First-principles data

- CaAg3F12 (space group R-3c): DFT-r2SCAN mean Bader charge (Ag) 1.59 e, mean Bader charge (Ca) 1.71 e, mean Bader charge (F) -0.54 e
- rhombohedral RbRa2Ni2F9 (space group R3m): r²SCAN+U nearest neighbours (Ni–F) 1.96 Å, nearest neighbours (Ra–F) 2.77 Å, nearest neighbours (Rb–F) 2.91 Å
- monoclinic TaRhPt4 (space group C2/m): DFT-r2SCAN wavelength (dip in reflectance) 400 nm, reflectance (dip in reflectance) 56 %
- SrUBr6 (space group C2/c): r²SCAN+rVV10 nearest neighbours (U–Br) 2.77 Å, nearest neighbours (Sr–Br) 3.02 Å